DFT results

PtIn6Ga2O8 (Fm-3m), neutral O vacancy (V_{O}), O-rich limit
functional: DFT (r2SCAN)
formation energy: 4.65 eV

ordered In0.5Al0.5N (I-42d)
functional: r2SCAN+rVV10
bulk modulus K: 176 GPa

Zn18W17MoN36 (P-6m2), (0001) slab
functional: DFT (r2SCAN)
surface formation energy: 1.87 J m⁻²

Nb3N2 (R-3c)
functional: r2SCAN+rVV10
volume: 12.4 Å3/atom

SrNi2Ga2 (Fddd)
functional: a learned potential, on slabs that it relaxed and DFT didn't
average surface energy of the equilibrium crystal shape from slabs relaxed with a machine-learned potential rather than DFT: 1.12 J m⁻²
Wulff area fraction of the main facet family from slabs relaxed with a machine-learning potential but not with DFT: 40 %
flatness of the equilibrium crystal shape from slabs relaxed with a machine-learning potential rather than DFT: 1.287
equilibrium morphology elongation (slabs optimised with an ML potential, not with DFT): 1.13
Wulff shape sphericity (MLIP-relaxed slabs, no DFT relaxation): 0.95

AgCuS (silver copper sulfide) (Cmcm)
functional: HSE06 with spin-orbit coupling where it matters, at 300 K
HSE06 density-of-states hole mass m_dh: 0.73 m₀

Mg2Pd5Sn (Pbam), (001) slab
functional: DFT (r2SCAN)
surface formation energy: 1.44 J m⁻²

Ag8Mg3Ga4WF28 (Pm)
functional: DFT (r2SCAN)
magnetization M: 0.00 μ_B/atom

Sc5As4Te (Immm)
functional: DFT (r2SCAN)
degree of elongation of the equilibrium particle shape: 1.11
equilibrium morphology flatness: 1.02
percentage area of the main crystallographic form in the equilibrium habit: 53 %
Wulff-shape surface energy Σγ_hkl A_hkl/ΣA_hkl: 0.639 J m⁻²
E_f of a 5 nm nanoparticle: -1.428 eV atom⁻¹
ECS sphericity: 0.83

ordered Sr3Ta0.125Nb1.875O8 (R3m)
functional: hybrid DFT (HSE06)
computed E_gap: 5.82 eV

GaSn2Bi (I-42d)
functional: r2SCAN+rVV10
volume: 33.3 Å3/atom

ZrVO4 (P2/c), (010) slab
functional: r2SCAN+U
surface formation energy: 0.90 J m⁻²